Simulation summary

Compound, Space group, Case, Method, Remark, Result
Si3N4/Al0.25Ga0.75N (polar faces), -, Al atom (bonded to 3 N at 1.92 to 1.93 Å; 0.0 Å from the defect's centre; 0.7 Å into the Al0.25Ga0.75N from the interface at the metal face (0001) of Al0.25Ga0.75N) at an Al dangling bond (backed by three N) (charge 0; spin moment 1 μB; 0.7 Å into the Al0.25Ga0.75N from the interface at the metal face (0001) of Al0.25Ga0.75N) in a stack, HSE06 ΔSCF, atoms' shifts narrowly missed their lab check; one small model of the interface; the mean of any spin-split line; the frozen core made Al's shifts 12% off in test molecules, ΔBE(Al 2p) vs. the interior average of defect-free Al0.25Ga0.75N -0.15 eV
amorphous HfO2 capacitor with Ti3AlC(001) electrodes, -, Al atom (bonded to 8 Ti at 2.65 to 2.92 Å and 1 Hf at 3.13 Å; in the electrode's outer plane) in a stack, LAK ΔSCF on r2SCAN geometries, atoms' shifts narrowly missed their lab check; one small model of the interface; the stack's own moments are left out; the frozen core made Al's shifts 12% off in test molecules, ΔEB(Al 2p) relative to the mean line inside the electrode -0.41 eV
amorphous Al2O3 between W(110) electrodes with 6.2 more O per nm², -, Al atom (bonded to 4 O at 1.69 to 1.81 Å; 5.4 Å into the amorphous Al2O3 from the electrode's outer plane) in a stack, LAK ΔSCF on r2SCAN geometries, "atoms' shifts narrowly missed their lab check; one small model of the interface; the stack has a lower, rebuilt form; the shift's zero is unsure by a few tenths of an eV; the frozen core made Al's shifts 12% off in test molecules", Al 2p binding energy shift relative to the average in amorphous Al2O3 at 3 to 5.5 Å from the metal -0.52 eV
Al2O3/Ga-terminated GaAs(001), -, Al atom (bonded to 4 O at 1.74 to 1.82 Å; 6.5 Å into the amorphous Al2O3 from the interface) in a stack, HSE06 ΔSCF, atoms' shifts narrowly missed their lab check; one small model of the interface; the frozen core made Al's shifts 12% off in test molecules, Al 2p binding energy shift relative to the average inside the amorphous Al2O3 -0.04 eV
Al2O3 on (0001) Al0.25Ga0.75N, -, Al atom (bonded to 3 O at 1.75 to 1.85 Å and 1 Al at 2.66 Å; 1.7 Å from the defect's centre; 4.6 Å into the amorphous Al2O3 from the interface at the Ga face (0001) of Al0.25Ga0.75N) at an O vacancy (charge 0; 4.8 Å into the amorphous Al2O3 from the interface at the Ga face (0001) of Al0.25Ga0.75N) in a stack, PBEsol ΔSCF on HSE06 geometries, atoms' shifts narrowly missed their lab check; one small model of the interface; the glass has partly ordered; atoms move off their sites; the frozen core made Al's shifts 12% off in test molecules; includes this model's interface dipole, ΔBE(Al 2p) vs. the interior average of defect-free Al0.25Ga0.75N 0.25 eV; initial-state Al 2p CLS vs. the mean line of the defect-free Al0.25Ga0.75N interior 0.05 eV; core-hole relaxation part of the Al 2p chemical shift with respect to the mean line inside the defect-free Al0.25Ga0.75N 0.20 eV
amorphous In3GaZn2O8 capped with amorphous Al2O3, -, Al atom (bonded to 4 O at 1.74 to 1.82 Å; 4.8 Å from the defect's centre; 0.3 Å into the amorphous In3GaZn2O8 from the interface) at an O vacancy with added NH (charge +3; spin moment 1 μB; 1.0 Å into the amorphous In3GaZn2O8 from the interface) in a stack, HSE06 ΔSCF, atoms' shifts narrowly missed their lab check; one small model of the interface; the mean of any spin-split line; includes a wider rearrangement of the stack; atoms move off their sites; the frozen core made Al's shifts 12% off in test molecules, Al 2p binding energy shift with respect to the same atom without the defect 0.58 eV
alpha-Al2O3, R-3c, "Cl on O's site next to Si on Al's site, charge 0, atom: Al with 5 O at 1.80 to 2.08 Å and 1 Cl at 2.12 Å, 2.1 Å from the defect", r2SCAN ΔSCF, "such values missed their lab check, which had only other elements", "Al 2p binding energy shift with respect to the pristine bulk 0.15 eV; initial-state component of the aluminum 2p XPS chemical shift, referenced to the defect-free host 0.30 eV; final-state contribution to the Al 2p core-level shift relative to the perfect crystal -0.15 eV"
amorphous Al2O3 capped with amorphous ZrO2, -, Al atom (bonded to 5 O at 1.78 to 1.97 Å; 1.7 Å from the defect's centre; 3.0 Å into the amorphous Al2O3 from the interface) at an O vacancy (charge +2; 3.1 Å into the amorphous Al2O3 from the interface) in a stack, r2SCAN ΔSCF on HSE06 geometries, atoms' shifts narrowly missed their lab check; one small model of the interface; includes a wider rearrangement of the stack; atoms move off their sites; the defect has rebonded away from its first site; the frozen core made Al's shifts 12% off in test molecules, Al 2p binding energy shift with respect to the same atom without the defect 1.10 eV
AlN, -, "B-vacancy pair (B_{Al}–Va_{N}), charge +3, atom: Al with 4 N at 1.82 to 2.21 Å and 2 Al at 2.64 Å, 2.6 Å from the defect", PBEsol ΔSCF on r2SCAN geometries, "such values missed their lab check, which had only other elements", Al 2p binding energy shift with respect to the pristine bulk 1.64 eV
Si, -, "Al-O pair (Al_{Si}–O_{i}), charge +1, atom: Al with 1 O at 1.79 Å and 2 Si at 2.34 Å, part of the defect", HSE06 ΔSCF on r2SCAN geometries, "such values missed their lab check, which had only other elements; one k-point can split like atoms by about 0.3 eV", Al 2p core-level binding energy shift relative to substitutional Al on the Si site in charge state -1 2.48 eV
amorphous InGa3Zn2O8 capped with amorphous Al2O3, -, Al atom (bonded to 5 O at 1.79 to 1.98 Å; 5.5 Å into the amorphous Al2O3 from the interface) in a stack, HSE06 ΔSCF, atoms' shifts narrowly missed their lab check; one small model of the interface; the frozen core made Al's shifts 12% off in test molecules, Al 2p binding energy shift relative to the average inside the amorphous Al2O3 -0.01 eV
Al2O3 on (0001) GaN, -, Al atom (bonded to 5 O at 1.76 to 2.20 Å; 3.9 Å into the amorphous Al2O3 from the interface at the N face (000-1) of GaN) in a stack, r2SCAN ΔSCF on HSE06 geometries, atoms' shifts narrowly missed their lab check; one small model of the interface; the glass has partly ordered; the frozen core made Al's shifts 12% off in test molecules, Al 2p binding energy shift relative to the average inside the amorphous Al2O3 0.27 eV
TaN(001)/a-Al2O3/TaN(001) MIM structure with 4.8 added oxygen atoms per nm², -, Al atom (bonded to 5 O at 1.78 to 1.95 Å; 3.3 Å into the amorphous Al2O3 from the electrode's outer plane) in a stack, LAK ΔSCF on r2SCAN geometries, "atoms' shifts narrowly missed their lab check; one small model of the interface; the stack has a lower, rebuilt form; the shift's zero is unsure by a few tenths of an eV; the frozen core made Al's shifts 12% off in test molecules", Al 2p binding energy shift relative to the average in amorphous Al2O3 at 3 to 5.5 Å from the metal -0.22 eV
amorphous InGaZn4O7 capped with amorphous Al2O3, -, Al atom (bonded to 6 O at 1.83 to 2.03 Å; 2.1 Å into the amorphous Al2O3 from the interface) in a stack, r2SCAN ΔSCF on HSE06 geometries, atoms' shifts narrowly missed their lab check; one small model of the interface; the frozen core made Al's shifts 12% off in test molecules, Al 2p binding energy shift relative to the average inside the amorphous Al2O3 0.57 eV
Al2O3 on a 4H-SiC(0001) substrate, -, Al atom (bonded to 4 O at 1.77 to 1.89 Å; 1.5 Å into the amorphous Al2O3 from the interface at the C face (000-1) of 4H-SiC) in a stack, HSE06 ΔSCF, atoms' shifts narrowly missed their lab check; one small model of the interface; the frozen core made Al's shifts 12% off in test molecules, Al 2p binding energy shift relative to the average inside the amorphous Al2O3 1.04 eV
amorphous Al2O3 layer on a bixbyite-structured In2O3(001) substrate, -, Al atom (bonded to 4 O at 1.76 to 1.85 Å; 4.3 Å into the amorphous Al2O3 from the interface) in a stack, r2SCAN ΔSCF on HSE06 geometries, atoms' shifts narrowly missed their lab check; one small model of the interface; the frozen core made Al's shifts 12% off in test molecules, Al 2p binding energy shift relative to the average inside the amorphous Al2O3 0.38 eV
amorphous InGaZnO4 capped with amorphous Al2O3, -, Al atom (bonded to 3 O at 1.72 to 1.77 Å and 1 N at 1.87 Å; bonded to the added N; 0.5 Å into the amorphous Al2O3 from the interface) at an O vacancy with added N (charge +1; 0.1 Å into the amorphous InGaZnO4 from the interface) in a stack, PBEsol ΔSCF on HSE06 geometries, atoms' shifts narrowly missed their lab check; one small model of the interface; includes a wider rearrangement of the stack; the frozen core made Al's shifts 12% off in test molecules, "core-level shift (CLS) of Al 2p from its mean binding energy inside the pristine (defect-free) amorphous Al2O3 0.34 eV; ΔE_init(Al 2p) relative to the mean binding energy inside defect-free a-Al2O3 0.54 eV; ΔBE(Al 2p), final-state component, w.r.t. avg. BE inside defect-free a-Al2O3 -0.20 eV"
ZnO, -, "Al-N pair (Al_{Zn}–N_{O}), charge 0, atom: Al with 1 N at 1.81 Å and 3 O at 1.81 Å, part of the defect", HSE06 ΔSCF on r2SCAN geometries, "such values missed their lab check, which had only other elements", Al 2p core-level binding energy shift relative to substitutional Al on the Zn site in charge state +1 -1.20 eV
a-Al2O3 with Ru(0001) top and bottom electrodes, -, Al atom (bonded to 3 O at 1.74 to 1.86 Å and 3 Ru at 2.60 to 2.73 Å; 2.1 Å into the amorphous Al2O3 from the electrode's outer plane) in a stack, r2SCAN ΔSCF, "atoms' shifts narrowly missed their lab check; one small model of the interface; the stack has a lower, rebuilt form; the shift's zero is unsure by a few tenths of an eV; the frozen core made Al's shifts 12% off in test molecules", Al 2p binding energy shift relative to the average in amorphous Al2O3 at 3 to 5.5 Å from the metal -1.48 eV
amorphous Al2O3 capacitor with TiN(001) electrodes, -, Al atom (bonded to 4 O at 1.79 to 1.82 Å; 2.7 Å into the amorphous Al2O3 from the electrode's outer plane) in a stack, r2SCAN ΔSCF, "atoms' shifts narrowly missed their lab check; one small model of the interface; the stack has a lower, rebuilt form; the shift's zero is unsure by a few tenths of an eV; the frozen core made Al's shifts 12% off in test molecules", Al 2p binding energy shift relative to the average in amorphous Al2O3 at 3 to 5.5 Å from the metal -0.04 eV
amorphous Al2O3 capped with amorphous HfO2, -, Al atom (bonded to 4 O at 1.81 to 2.04 Å; 1.5 Å from the defect's centre; 1.0 Å into the amorphous Al2O3 from the interface) at an O vacancy (charge 0; 1.0 Å into the amorphous Al2O3 from the interface) in a stack, PBEsol ΔSCF on HSE06 geometries, atoms' shifts narrowly missed their lab check; one small model of the interface; the frozen core made Al's shifts 12% off in test molecules, Al 2p binding energy shift with respect to the same atom without the defect -0.73 eV; initial-state contribution to the Al 2p core-level shift relative to the same atom without the defect -0.22 eV; final-state contribution to the Al 2p core-level shift relative to the same atom without the defect -0.51 eV
Al2O3 on In0.5Ga0.5As(110), -, Al atom (bonded to 4 O at 1.75 to 1.96 Å and 1 As at 2.53 Å; 1.7 Å into the amorphous Al2O3 from the interface) in a stack, r2SCAN ΔSCF on HSE06 geometries, atoms' shifts narrowly missed their lab check; one small model of the interface; the alloy is an ordered stand-in; the frozen core made Al's shifts 12% off in test molecules, Al 2p binding energy shift relative to the average inside the amorphous Al2O3 -0.81 eV
amorphous SiO2 capped with amorphous Al2O3, -, Al atom (bonded to 4 O at 1.71 to 1.81 Å; 3.6 Å from the defect's centre; 0.3 Å into the amorphous Al2O3 from the interface) at interstitial H (charge -1; 1.5 Å into the amorphous Al2O3 from the interface) in a stack, HSE06 ΔSCF, atoms' shifts narrowly missed their lab check; one small model of the interface; the frozen core made Al's shifts 12% off in test molecules, Al 2p binding energy shift with respect to the same atom without the defect -0.78 eV
β-Si3N4, P6_3/m, "Al-vacancy pair (Al_{Si}–Va_{N}), charge +2, on the N site with 3 Si at 1.73 Å, atom: Al with 3 N at 1.76 Å, part of the defect", r2SCAN ΔSCF, "such values missed their lab check, which had only other elements", Al 2p core-level binding energy shift relative to substitutional Al on the Si site in charge state -1 2.35 eV; initial-state contribution to the Al 2p core-level shift relative to substitutional Al on the Si site in charge state -1 2.33 eV; final-state contribution to the Al 2p core-level shift relative to Al on the Si site in charge state -1 0.02 eV